Simulation summary

According to transition-state theory on rev-vdW-DF2//r²SCAN+rVV10, the reaction SiH3(NiPr2) → SiH2(NiPr2)* + H* (SiH3(NiPr2) = (diisopropylamino)silane) at a full inhibitor layer of butanethiol (bound by BuSH → C4H9S* + ½ H2; 5.7 per nm²) on bare (0001) face of ruthenium (1.57 nm² supercell, gas pressure 10 Pa) (remark: not checked against measurements; from a constrained structure, not a true saddle; with estimated vibrations) has an Arrhenius activation energy of the surface reaction starting from the adsorbed state at 250 °C of 5.18 eV, a log k (base 10, k in s⁻¹) for the surface reaction from the adsorbed state at 250 °C of -37.2 and a log10 of the probability of reaction per gas-surface collision at 250 °C of -52.8. According to rev-vdW-DF2, the reaction SiI2CH3* → SiICH3* + I* on Si-terminated hexagonal MoSi2(10-11) (remark: this method missed its lab check; the surface itself rearranges) has a forward barrier E$_a$,fwd, referenced to the adsorbed reactant of 0.15 eV.